DFT results

optB88-vdW//r²SCAN+rVV10 predicts that the reaction N-H* + Hf(MeCp)2Me(OMe) → N-Hf(MeCp)2(OMe)* + CH4 (Hf(MeCp)2Me(OMe) = methoxo(methyl)bis(methylcyclopentadienyl)hafnium) on AlN(0001), with NH2 on three in four of the top Al atoms and NH3 on the rest (1.00 nm² cell) (remark: not checked against measurements; the polar slab has an unscreened field) has a reaction energy (from the separated reactants to the adsorbed products) of -0.39 eV, a reaction energy (from the separated reactants to the separated products) of -0.06 eV, a reaction energy (from the separated reactants to the separated products, with the surface annealed) of -0.18 eV and a desorption energy of the gaseous product of 0.33 eV.

ωB97M-V without VV10//ωB97X-D3(BJ) predicts that gaseous In(dmp) (name: (3-dimethylaminopropyl)indium) has a dipole moment of 3.21 D.

RPBE on rescaled r²SCAN geometries gives the Al-O pair (Al on Ir's site and O off-centre on a vacant Ir site) in Ir (space group Fm-3m) (108-site supercell, 2.89 Å apart, on lattice sites 2.72 Å apart, sharing 1 host neighbour, O beside 3 Ir) (remark: the same calculation in r2SCAN missed its lab check on indium's pairs in Cu and Ag; may include binding to the vacancy beside O) a binding energy (positive if they attract) of 0.100 eV.

r²SCAN+rVV10 gives Sc-substituted m-phase Hf0.5Zr0.5O2 (P21/c) with a Sc cation fraction of 12.5% and a compensating O-vacancy fraction of 3.12% (clamped to the polar phase's (001) plane at +2% biaxial strain, in its own lowest orientation, one quasi-random Hf14Zr14Sc4O62 cell) an effective coordination number of Sc of 6.1, a mean bond length of Sc of 2.120 Å, an effective coordination number of Hf of 6.5, a mean bond length of Hf of 2.118 Å, an effective coordination number of Zr of 6.5 and a mean bond length of Zr of 2.134 Å.

rev-vdW-DF2 predicts that As in place of one Si atom 4.5 Å below the Si-terminated CoSi2(111) surface (remark: this method missed its lab check on pure metals; the thin clean slab is slightly more stable with its upper planes slid) has a substitution energy (As taken from gaseous AsH3 minus 3/2 H2, Si returned to solid Si) of -0.03 eV and a segregation energy (from the like site 6.1 Å deep, negative if this site is favored) of 0.01 eV.

transition-state theory with Eckart tunneling on ωB97M-V//ωB97X-D3(BJ) predicts that the gas-phase protolysis MoH2Cp2 + HI → MoHCp2I + H2 (remark: this method missed its lab check on rates) has a log10 of the reaction probability per collision (100 °C, high-pressure limit) of -13.9, a log10 of the reaction probability per collision (200 °C, high-pressure limit) of -11.7, a log10 of the reaction probability per collision (300 °C, high-pressure limit) of -10.2 and a log10 of the reaction probability per collision (400 °C, high-pressure limit) of -9.2.

ωB97M-V//r²SCAN+rVV10 gives the reaction Al* + 3 HCl(g) + pyridine(g) → Al vacancy holding 3 H + AlCl3(py)(g) (py = pyridine) at a top Al atom (originally bonded to 3 O) on clean a-Al2O3 (1.11 nm² cell) (remark: not checked against measurements; one patch of a glass that a learned potential made) an overall reaction energy per atom removed of -3.77 eV.

LDA on rescaled PBEsol geometries predicts that the (11 9 -1) face of copper (Cu) (space group Fm-3m) (unreconstructed, vicinal to (110)) (remark: not checked against measurements) has a surface energy of 2.13 J/m².